Simulation summary

## (0001) surface of β-Si3N4 bearing 6.0 NH2 and 6.0 NH per square nanometer, band of the N-H stretch of weakly hydrogen-bonded NH bonded to two Si (one mode per cell) at the reacting site before the step N-HfCl3* + N2H4 → N-HfCl2(NHNH2)* + HCl (earlier: HfCl4 binds at N-H and loses Cl as HCl), computational cell 1.5 nm² in area
r2SCAN+rVV10 results
remark: such values missed their lab check in r2SCAN+rVV10; rough for a hydrogen-bonded group
anharmonic vibrational frequency in the Morse approximation: 3192 cm⁻¹

## amorphous SiO2 slab bearing 4.1 OH per square nanometer of surface, band of the O-H stretch of hydrogen-bonded OH bonded to Si (the higher in wavenumber of 2 such; one mode per cell) at the reacting site after the step O-H* + O-Hf(OH)3* → (O)2Hf(OH)2* + H2O (earlier: HfCl4 binds at O-H and loses Cl as HCl, then H2O replaces the grafted group's Cl with OH, releasing HCl (three times)), computational cell 1.5 nm² in area
r2SCAN+rVV10 results
remark: such values missed their lab check in r2SCAN+rVV10; one small patch, and a learned potential made the glass; the product may have lower forms; rough for a hydrogen-bonded group
anharmonic vibrational frequency in the Morse approximation: 3168 cm⁻¹